| formula | space group | case | measured | method | remark | result |
|---|---|---|---|---|---|---|
| Sc4CdZnO8 | F-43m | neutral H interstitial, 28-atom cell | - | optB86b-vdW | - | calculated largest energy gap near the Fermi level 2.938 eV; calculated electronic gap between occupied and empty levels 0.000 eV |
| La$_5$Ir$_2$Sb | #69 | Bi$_{Sb}$ defect, 1 out of 4 | - | DFT (PBEsol) | - | density of states N(E) averaged over approximately E$_F$ ± 0.4 eV 0.927 states/eV per atom |
| TiAu$_2$ | #139 | Si$_{Au}$ defect, 1 out of 18 | - | r2SCAN meta-GGA | - | unit-cell parameter a 3.411 Å; unit-cell parameter c 8.676 Å; mean distance between the dopant and its 10 nearest neighbours 2.785 Å; ΔV/V (per-atom volumes) -0.283 % |
| Ti$_3$NbGe$_8$ | #21 | Hf$_{Nb}$ defect, 1 out of 4 | - | BEEF-vdW | - | density of states N(E) averaged over approximately E$_F$ ± 0.4 eV 0.340 states/eV per atom |
| RbKCd$_2$As$_2$ | #164 | V$_{Rb}^{×}$ defect, 24-atom host supercell, chemical potentials taken from the elemental phases | - | MS0 | - | E$_{form}$ 2.00 eV |
| Bi$_2$Ti$_4$O$_{11}$ | #2 | P$_{O}$ defect (site 5 of 6), 1 out of 22 | undoped Bi2Ti4O11 (monoclinic, C2/c): optical gap = 3.24 eV (powder, UV-Vis diffuse reflectance) | mBEEF | doubtful | calculated largest energy gap near the Fermi level 0.943 eV |
| NaH | Fm-3m | (001) surface, 14.3 Å film | - | HSE06@PBE | - | calculated E$_{gap}$ 4.10 eV |
| PdTe2 | Pa-3 | S substituting for Te, 1 in 16 | - | DFT-LDA | doubtful: it includes the strain energy of another functional's geometry | substitution energy E$_{sub}$ 0.36 eV |
| Ti2VMo5 | I4/mmm | neutral Mo-on-V antisite, 32-atom cell | - | HSE06 hybrid DFT | - | density of states N(E) averaged over approximately E$_F$ ± 0.4 eV 0.843 states/eV per atom |
| Ta$_2$WMo$_2$ | #42 | (010) surface plane, 6.8-Å-thick slab | - | DFT (PBEsol) | - | work function Φ 4.84 eV |
| Y$_5$ScAl$_4$ | #123 | - | - | vdW-DF2 | - | density of states N(E) averaged over approximately E$_F$ ± 0.4 eV 0.778 states/eV per atom |
| Mg$_5$Ni | #189 | - | - | MN12-SX | - | density of states N(E) averaged over approximately E$_F$ ± 0.4 eV 0.349 states/eV per atom |